When Sc2Si5Sb3 (space group P21/m, No. 11) is calculated with r²SCAN+rVV10, the E_form is -0.4 eV atom⁻¹.
We ran r²SCAN on Ca4SiO2 (space group I4/mmm, No. 139) (remark: the magnetic order is undecided) and found that its maximum atomic magnetic moment μ_max is 0.26 μB, its saturation magnetization is 0.03 T and its magnitude of the spin polarization at the Fermi level is 29 %.
When Cr7N (space group P-1, No. 2) (NSP calculation) is calculated with r²SCAN, the E_form is 0.1 eV atom⁻¹.
We ran r²SCAN on CoRhSi (space group Cmcm, No. 63) and found that its E_form is -0.5 eV atom⁻¹.
When a (100)-oriented surface of BaZrSe3 (space group Pnma, No. 62) is calculated with r²SCAN+rVV10, the surface energy per unit area is 0.6 J/m².
We ran r²SCAN on WMn4Fe (space group Cmmm, No. 65) and found that its K0 is 120 GPa.
We ran r²SCAN on LaIr2O6 (space group P-31m, No. 162) and found that its calculated bandgap energy is 0.3 eV.
We ran r²SCAN+DMFT at 600 K with a fixed double counting, paramagnetic on NbFeBe4 (space group F-43m, No. 216) (double counting: fixed, bands: r2scan, kelvin: 600) and found that its paramagnetic DMFT band gap is 0.0 eV, its mass enhancement m*/m from DFT+DMFT is 1.19, its Sommerfeld parameter γ per f.u. in dynamical mean-field theory (DMFT) is 7.3 mJ/(mol K²), its largest screened local moment along one axis from paramagnetic DMFT is 0.16 μB and its largest equal-time local moment along one axis in DMFT is 1.74 μB.
We ran r²SCAN on InMo3N5 (space group P31m, No. 157) and found that its magnetization M is 0.0 μB per atom.
We ran r²SCAN+rVV10 on Cs8CrO5(N3)3F (space group P1, No. 1) and found that its K0 is 16 GPa.
We ran r²SCAN on Mn3InAl5 (space group Cmcm, No. 63) and found that its magnetization M is 0.0 μB per atom.
We ran r²SCAN on GaMoO4 (space group I41/a) and found that its magnetization M is 0.2 μB per atom.
When FeScGaAlN4 (space group Pc) is calculated with r²SCAN, the magnetization M is 0.0 μB per atom.
We ran r²SCAN on TlRuO4 (space group P21/c, No. 14) and found that its maximum atomic magnetic moment μ_max is 1.24 μB, its saturation magnetization is 0.00 T and its FM stabilisation energy against the most favourable competing order is -199 meV per magnetic atom.
When SrZrN2 (space group P63/mmc, No. 194) is calculated with r²SCAN, the theoretical density is 5.93 g cm⁻³ and the E_coh is 5.83 eV atom⁻¹.
When Y4AgGa3 (space group Amm2, No. 38) is calculated with r²SCAN, the theoretical density is 5.79 g cm⁻³, the ΔE vs. competing phases is 44 meV atom⁻¹, the E_coh is 4.09 eV atom⁻¹ and the electronic DOS g(EF) is 0.67 per eV per atom.
When Ba8Mn3Os4WO24 (space group R-3m, No. 166) is calculated with r²SCAN+U, the calculated direct gap Eg^dir is 1.20 eV.
We ran r²SCAN+U on ZrV2O5 (space group Cc) (remark: the magnetic order is undecided) and found that its maximum atomic magnetic moment μ_max is 1.55 μB, its saturation magnetization is 0.21 T and its FM stabilisation energy against the most favourable competing order is -6 meV per magnetic atom.
We ran r²SCAN on AlRhZrO5 (space group P21/c, No. 14) and found that its E_form is -2.7 eV atom⁻¹.
We ran r²SCAN+rVV10 on YAlAs2 (space group Pnma, No. 62) and found that its E_form is -1.0 eV atom⁻¹.
When Sc2TiCoC3 (space group P4/mmm, No. 123) is calculated with GGA-PBEsol, the atomic volume is 12 A^3/atom.
We ran r²SCANh on MnRuIrBe (space group P4mm, No. 99) and found that its theoretical density is 12.12 g cm⁻³ and its ΔE vs. competing phases is 71 meV atom⁻¹.
We ran r²SCAN on Ti4MnGa3 (space group P4/mmm, No. 123) and found that its G-modulus is 49 GPa and its tensile modulus is 127 GPa.
We ran r²SCAN+rVV10 on YH2IO6 (space group P21/c, No. 14) and found that its theoretical density is 4.58 g cm⁻³, its ΔE vs. competing phases is 48 meV atom⁻¹ and its E_coh is 4.22 eV atom⁻¹.
When WRe3C4 (space group P-6m2, No. 187) is calculated with r²SCAN, the theoretical density is 16.28 g cm⁻³, the E_coh is 7.54 eV atom⁻¹ and the electronic DOS g(EF) is 0.31 per eV per atom.
When ordered Mg0.5Zn0.5Se (space group Pna21, No. 33) (light: 405, lifetime: 1, gap: HSE06, bands: semilocal, shift: -0.14) is calculated with a photovoltaic cell's simulation (drift-diffusion from r²SCAN and HSE06, with an input set by hand) (remark: with an input set by hand), the optical-to-electrical conversion efficiency under 405 nm laser irradiation is 64.4 %, the Voc under 405 nm laser irradiation is 2.32 V, the short-circuit current density Jsc normalized to laser irradiance at 405 nm is 314 mA/W and the FF under 405 nm laser irradiation is 88 %.
When NiCoMoS4 (space group Pmmn, No. 59) is calculated with r²SCAN+rVV10, the theoretical density is 5.25 g cm⁻³, the ΔE vs. competing phases is 45 meV atom⁻¹, the E_coh is 4.70 eV atom⁻¹ and the electronic DOS g(EF) is 0.42 per eV per atom.
We ran r²SCAN on a (1-11)-oriented surface of CsK4BaMg8Ga8(NO)F48·2H2O (space group P1, No. 1) (remark: perhaps lowered by a distortion) and found that its surface energy per unit area is 0.6 J/m².
We ran r²SCAN+U on CuFeO2F (space group P4/nmm, No. 129) and found that its theoretical density is 4.89 g cm⁻³.
We ran r²SCAN on Rb2HgO2 (space group I4/mmm, No. 139) and found that its K0 is 29 GPa.
We ran r²SCAN on a (021)-oriented surface of NbV2S (space group Cmcm, No. 63) and found that its WF is 4.1 eV.
When K4Ti2ZnAs4 (space group P-42m, No. 111) is calculated with r²SCAN (remark: the magnetic order is undecided), the maximum atomic magnetic moment μ_max is 0.89 μB, the saturation magnetization is 0.08 T and the FM stabilisation energy against the most favourable competing order is 0.0 meV per magnetic atom.